Computed values

r2SCAN with spin–orbit coupling gives electrons in hexagonal LiBaP (space group P63/mmc) a 600 K Seebeck coefficient when doped to 1e+18 carriers per cubic centimeter of -633 μV/K, a 600 K Seebeck coefficient when doped to 1e+19 carriers per cubic centimeter of -435 μV/K, a 600 K Seebeck coefficient when doped to 1e+20 carriers per cubic centimeter of -244 μV/K and a 600 K Seebeck coefficient when doped to 1e+21 carriers per cubic centimeter of -94 μV/K.
HSE06 with spin–orbit coupling gives holes in orthorhombic Ca2AuN (space group Cmcm) a 600 K Seebeck coefficient when doped to 1e+18 carriers per cubic centimeter of 22 μV/K, a 600 K Seebeck coefficient when doped to 1e+19 carriers per cubic centimeter of 25 μV/K, a 600 K Seebeck coefficient when doped to 1e+20 carriers per cubic centimeter of 45 μV/K and a 600 K Seebeck coefficient when doped to 1e+21 carriers per cubic centimeter of 23 μV/K.
HSE06 with spin–orbit coupling gives electrons in orthorhombic Y2Ti2O7 (space group Cmc21) a 600 K Seebeck coefficient when doped to 1e+18 carriers per cubic centimeter of -764 μV/K, a 600 K Seebeck coefficient when doped to 1e+19 carriers per cubic centimeter of -566 μV/K, a 600 K Seebeck coefficient when doped to 1e+20 carriers per cubic centimeter of -367 μV/K and a 600 K Seebeck coefficient when doped to 1e+21 carriers per cubic centimeter of -164 μV/K.
r2SCAN with spin–orbit coupling gives holes in Ba4In6O13 (space group Iba2) (remark: The undoped crystal's own electrons and holes change the coefficient by 10 μV/K or more up to 10¹⁸ per cm³ at 900 K, and the second set's often at heavier doping and lower temperature too. Those values hang on the gap, and on giving electrons and holes the same relaxation time. r2SCAN usually makes a gap too narrow. HSE06 gives these bands a gap of 1.65 eV) a 600 K Seebeck coefficient when doped to 1e+18 carriers per cubic centimeter of 561 μV/K, a 600 K Seebeck coefficient when doped to 1e+19 carriers per cubic centimeter of 363 μV/K, a 600 K Seebeck coefficient when doped to 1e+20 carriers per cubic centimeter of 166 μV/K and a 600 K Seebeck coefficient when doped to 1e+21 carriers per cubic centimeter of 26 μV/K.